Calculated properties

At the optB88-vdW//rev-vdW-DF2 level, the reaction Zn(N(CH3)2)(C2H5)* → Zn(N(CH3)2)* + C2H5* on Mo(110) (remark: the same calculation in rev-vdW-DF2 missed its lab check) shows a forward activation barrier from the adsorbed reactant of 0.38 eV and a TS energy vs. gas-phase reactant of -2.39 eV. According to rev-vdW-DF2, CHCHCHCHCH* → CHCHCCHCH* + H* on C49 TiSi$_2$(021) (Si-terminated, a < c < b setting) (remark: this method missed its lab check; the barrier may be too low, as DFT didn't follow the whole path) has a forward activation barrier from the adsorbed reactant of 0.25 eV.